{"formula": "CaMnTi(PO4)3", "sg": "Cc", "case": "at 300 K", "xc": "r2SCAN+U", "phonon thermal conductivity along the a axis [W m⁻¹ K⁻¹]": 1.7, "b-axis lattice thermal conductivity [W m⁻¹ K⁻¹]": 1.6, "κ_lat (c axis) [W m⁻¹ K⁻¹]": 1.6}
{"formula": "argentojarosite (AgFe3(SO4)2(OH)6)", "case": "T/K = 300", "xc": "r2SCAN+U", "lattice thermal conductivity [W m⁻¹ K⁻¹]": 1.0, "lattice thermal conductivity κ_pure of isotopically pure material [W m⁻¹ K⁻¹]": 1.0, "lattice thermal conductivity at a crystallite size of 100 nm [W m⁻¹ K⁻¹]": 1.0, "lattice thermal diffusivity [mm²/s]": 0.41, "anharmonic linewidth/frequency (heat-capacity-weighted, %)": 4.4, "3rd-order/2nd-order force ratio in percent for thermal displacements with classical statistics": 15}
{"formula": "CsK2Sc(PO4)2", "sg": "No. 164", "case": "T/K = 300", "xc": "r2SCAN meta-GGA", "phonon thermal conductivity along the a axis [W m⁻¹ K⁻¹]": 2.0, "b-axis lattice thermal conductivity [W m⁻¹ K⁻¹]": 2.0, "κ_lat (c axis) [W m⁻¹ K⁻¹]": 0.99}
{"formula": "Na3Sc(BO3)2", "sg": "P21/c", "case": "at 300 K", "xc": "r2SCAN meta-GGA", "κ_lat (c axis) [W m⁻¹ K⁻¹]": 1.1}
{"formula": "MnTi(SO4)3", "sg": "R3c", "case": "at 300 K", "xc": "r2SCAN+U", "phonon thermal conductivity along the a axis [W m⁻¹ K⁻¹]": 1.6, "b-axis lattice thermal conductivity [W m⁻¹ K⁻¹]": 1.6, "κ_lat (c axis) [W m⁻¹ K⁻¹]": 2.8}
{"formula": "Be2(BO3)F", "sg": "No. 167", "case": "T/K = 600", "xc": "r2SCAN meta-GGA", "lattice thermal conductivity [W m⁻¹ K⁻¹]": 7.0, "lattice thermal conductivity κ_pure of isotopically pure material [W m⁻¹ K⁻¹]": 7.1, "lattice thermal conductivity at a crystallite size of 100 nm [W m⁻¹ K⁻¹]": 6.7, "lattice thermal diffusivity [mm²/s]": 2.1, "anharmonic linewidth/frequency (heat-capacity-weighted, %)": 3.0}
{"formula": "double perovskite Sr2MgWO6", "sg": "No. 87", "case": "T/K = 300", "xc": "r2SCAN meta-GGA", "lattice thermal conductivity [W m⁻¹ K⁻¹]": 2.0, "lattice thermal conductivity κ_pure of isotopically pure material [W m⁻¹ K⁻¹]": 2.0, "lattice thermal conductivity at a crystallite size of 100 nm [W m⁻¹ K⁻¹]": 1.9, "lattice thermal diffusivity [mm²/s]": 0.75, "anharmonic linewidth/frequency (heat-capacity-weighted, %)": 5.8}
{"formula": "MgMo2O7", "sg": "No. 14", "case": "T/K = 300", "xc": "r2SCAN meta-GGA", "lattice thermal conductivity [W m⁻¹ K⁻¹]": 1.5, "lattice thermal conductivity κ_pure of isotopically pure material [W m⁻¹ K⁻¹]": 1.5, "lattice thermal conductivity at a crystallite size of 100 nm [W m⁻¹ K⁻¹]": 1.4, "lattice thermal diffusivity [mm²/s]": 0.77, "anharmonic linewidth/frequency (heat-capacity-weighted, %)": 3.6}
{"formula": "KV(HPO3)2", "sg": "No. 36", "case": "T/K = 300", "xc": "r2SCAN+U", "phonon thermal conductivity along the a axis [W m⁻¹ K⁻¹]": 2.4, "κ_lat (c axis) [W m⁻¹ K⁻¹]": 0.65}
{"formula": "Cu3VO6", "sg": "No. 36", "case": "T/K = 300", "xc": "r2SCAN meta-GGA", "lattice thermal conductivity [W m⁻¹ K⁻¹]": 2.3, "lattice thermal conductivity κ_pure of isotopically pure material [W m⁻¹ K⁻¹]": 2.3, "lattice thermal conductivity at a crystallite size of 100 nm [W m⁻¹ K⁻¹]": 2.0, "lattice thermal diffusivity [mm²/s]": 0.91, "anharmonic linewidth/frequency (heat-capacity-weighted, %)": 3.7}
{"formula": "RbWO(P2O7)", "sg": "No. 14", "case": "T/K = 300", "xc": "r2SCAN+U", "phonon thermal conductivity along the a axis [W m⁻¹ K⁻¹]": 1.4, "b-axis lattice thermal conductivity [W m⁻¹ K⁻¹]": 0.92, "κ_lat (c axis) [W m⁻¹ K⁻¹]": 0.80}
{"formula": "Ca3Sc2Ge3O12 garnet", "case": "T/K = 600", "xc": "r2SCAN meta-GGA", "lattice thermal conductivity [W m⁻¹ K⁻¹]": 3.2, "lattice thermal conductivity at a crystallite size of 100 nm [W m⁻¹ K⁻¹]": 2.6, "lattice thermal diffusivity [mm²/s]": 1.0}
{"formula": "Ca3Mo2Si3O12", "sg": "Ia-3d", "case": "at 300 K", "xc": "r2SCAN+U", "lattice thermal conductivity [W m⁻¹ K⁻¹]": 6.1, "lattice thermal conductivity κ_pure of isotopically pure material [W m⁻¹ K⁻¹]": 6.2, "lattice thermal conductivity at a crystallite size of 100 nm [W m⁻¹ K⁻¹]": 4.4, "lattice thermal diffusivity [mm²/s]": 2.5, "ρc_v [MJ/(m³ K)]": 2.49, "anharmonic linewidth/frequency (heat-capacity-weighted, %)": 1.1}
{"formula": "HgPdP2O7", "sg": "No. 15", "case": "T/K = 300", "xc": "r2SCAN meta-GGA", "lattice thermal conductivity [W m⁻¹ K⁻¹]": 1.8, "lattice thermal conductivity κ_pure of isotopically pure material [W m⁻¹ K⁻¹]": 1.8, "lattice thermal conductivity at a crystallite size of 100 nm [W m⁻¹ K⁻¹]": 1.6, "lattice thermal diffusivity [mm²/s]": 0.92, "anharmonic linewidth/frequency (heat-capacity-weighted, %)": 2.5}
{"formula": "CuC4N2H4Cl2", "sg": "No. 12", "case": "T/K = 300", "xc": "r2SCAN+rVV10", "phonon thermal conductivity along the a axis [W m⁻¹ K⁻¹]": 0.95, "b-axis lattice thermal conductivity [W m⁻¹ K⁻¹]": 4.4, "κ_lat (c axis) [W m⁻¹ K⁻¹]": 1.7}